First-principles data

Within ωB97M-V//ωB97X-D3(BJ), the gas-phase dissociation SnMeCl⁻ → SnMe + Cl⁻ (remark: not checked against measurements) is found to have a dissociation energy at 0 K of 1.58 eV. the gas-phase dissociation FeO(OH)2⁻ → FeO(OH) + OH⁻ was studied in ωB97M-V//ωB97X-D3(BJ) (remark: not checked against measurements; the double hybrid and the other functionals disagree; a ground state's spin is unsure), where its dissociation energy at 0 K equals 3.94 eV. Within ωB97M-V//ωB97X-D3(BJ), gas-phase bond cleavage in GeF(NH2)3⁻ yielding Ge(NH2)3 + F⁻ (remark: not checked against measurements; the ion is at best metastable) is found to have a dissociation energy at 0 K of 1.82 eV. the gas-phase dissociation ZnMePh⁻ → ZnMe⁻ + Ph was studied in ωB97M-V//ωB97X-D3(BJ) (remark: not checked against measurements; the ion is at best metastable), where its dissociation energy at 0 K equals 2.44 eV. Within ωB97M-V//ωB97X-D3(BJ), the gas-phase dissociation CoCp(PH3)⁻ → Co(PH3) + Cp⁻ (remark: not checked against measurements; a ground state's spin is unsure) is found to have a dissociation energy at 0 K of 2.18 eV. Within ωB97M-V//ωB97X-D3(BJ), gas-phase bond cleavage in CoI3⁻ yielding CoI2 + I⁻ (remark: not checked against measurements; unsure, as CCSD(T) disagrees) is found to have a dissociation energy at 0 K of 2.25 eV. the gas-phase dissociation CF2CFCF2⁻ → CF2CFCF + F⁻ (parent molecule: pentafluoroallyl radical) was studied in ωB97M-V//ωB97X-D3(BJ) (remark: not checked against measurements), where its dissociation energy at 0 K equals 2.42 eV. Within ωB97M-V//ωB97X-D3(BJ), the gas-phase dissociation ZrCl(OMe)⁺ → ZrCl⁺ + OCH3 (remark: not checked against measurements) is found to have a dissociation energy at 0 K of 5.29 eV. Within ωB97M-V//ωB97X-D3(BJ), the gas-phase fragmentation reaction [Ti(NH2)2]⁺ → [NH2]⁺ + Ti(NH2) (remark: not checked against measurements) is found to have a dissociation energy at 0 K of 8.82 eV. the gas-phase dissociation P(OEt)2⁺ → P(OEt) + OEt⁺ (rearranged) was studied in ωB97M-V//ωB97X-D3(BJ) (remark: not checked against measurements), where its dissociation energy at 0 K equals 3.74 eV. the gas-phase dissociation [(GaI3)2]⁺ (rearranged) → GaI3⁺ + GaI3 was studied in ωB97M-V//ωB97X-D3(BJ) (remark: not checked against measurements), where its dissociation energy at 0 K equals 1.62 eV. gas-phase bond cleavage in SbFCl⁻ yielding SbF + Cl⁻ was studied in ωB97M-V//ωB97X-D3(BJ) (remark: not checked against measurements; a ground state's spin is unsure), where its dissociation energy at 0 K equals 1.41 eV.